Simulation summary

1. SrO2 (space group Cmcm, No. 63), +1.5% uniaxial strain along [001]: r²SCAN wavenumber of the lowest-lying optical phonon at the Brillouin zone centre (negative if imaginary) 91.75 1/cm, average ε_∞ 2.667, isotropically averaged refractive index n(λ → ∞) 1.633